Simulation summary

We ran PBE on ordered Hf$_{0.5}$Ti$_{0.5}$VO$_{4}$ (P2, #3) and found that its volume is 12.0 Å³ per atom.